First-principles data

crystal, space group, method, result
Bi₆O₈ICl, I4/mmm, MACE-MPA-0 (machine-learned potential), modulus of rigidity (Hill average) 26.53 GPa; E_Hill 70.47 GPa; Γ-point frequency of the computational cell's topmost phonon branch 507.3 cm⁻¹; formation energy referenced to the P4/mmm phases of Bi₃O₄I and Bi₃O₄Cl 6.830 meV per atom; polycrystalline Poisson's ratio ν (Hill average) 0.328; polycrystalline longitudinal elastic wave velocity vl 3.524 km/s
KLi₂As, Pmmn, MACE-MPA-0 (machine-learned potential), modulus of rigidity (Hill average) 13.25 GPa; E_Hill 33.46 GPa; polycrystalline Poisson's ratio ν (Hill average) 0.263; polycrystalline longitudinal elastic wave velocity vl 4.307 km/s; transverse wave speed cT in a polycrystalline solid 2.443 km/s; Debye temperature from elastic constants 280.7 K
Cd₄Zn₆SeS₃Te₆, Cm, Stillinger-Weber (force field), modulus of rigidity (Hill average) 26.61 GPa; E_Hill 69.64 GPa; Γ-point frequency of the computational cell's topmost phonon branch 414.1 cm⁻¹; formation energy referenced to the R3m phases of Cd₂Zn₃S₂Te₃ and Cd₂Zn₃Se₂Te₃ -2.465 meV per atom; polycrystalline Poisson's ratio ν (Hill average) 0.309; polycrystalline longitudinal elastic wave velocity vl 4.194 km/s
BaCuCrTe₃, P2₁/m, DFT (PBEsol), modulus of rigidity (Hill average) 21.07 GPa; E_Hill 53.81 GPa; highest spin moment of any atom 3.051 μB; polycrystalline Poisson's ratio ν (Hill average) 0.277; polycrystalline longitudinal elastic wave velocity vl 3.238 km/s; transverse wave speed cT in a polycrystalline solid 1.798 km/s
Nb₄B₂SnGe, P-6m2, PET-OMat-S (machine-learned potential), modulus of rigidity (Hill average) 91.90 GPa; E_Hill 230.1 GPa; C11 246.8 GPa; C12 91.36 GPa; C13 117.0 GPa; C33 250.1 GPa
CsK₄CuBi₂, R-3m, PET-OMat-S (machine-learned potential), modulus of rigidity (Hill average) 4.66 GPa; E_Hill 12.39 GPa; C11 26.42 GPa; C12 10.33 GPa; C13 5.74 GPa; C33 16.93 GPa
YSc₄Ir₅, P4/mmm, SevenNet-l3i5 (machine-learned potential), modulus of rigidity (Hill average) 32.99 GPa; E_Hill 92.42 GPa; C11 165.8 GPa; C12 145.8 GPa; C13 147.1 GPa; C33 192.4 GPa
HfTi₃Mo₄N₄, I4mm, MACE-MPA-0 (machine-learned potential), modulus of rigidity (Hill average) 102.8 GPa; E_Hill 268.9 GPa; Γ-point frequency of the computational cell's topmost phonon branch 569.2 cm⁻¹; formation energy referenced to the P4/nmm phases of HfMoN and TiMoN 9.716 meV per atom; polycrystalline Poisson's ratio ν (Hill average) 0.308; polycrystalline longitudinal elastic wave velocity vl 6.522 km/s